Calculated properties

[SevenNet-0 (machine-learned potential)] PdNi3Ag2Sn2 (Pm): formation energy = -0.10 eV atom⁻¹
[PBE] RuNiCu (Fmm2): ρ = 9.822 g/cm^3, mean nearest-neighbour (NN) spacing = 2.488 Å, length of lattice vector a = 2.712 Å, lattice constant b = 4.315 Å, c-axis length = 12.91 Å, average Ru-site bond length (14 nearest neighbors) = 2.731 Å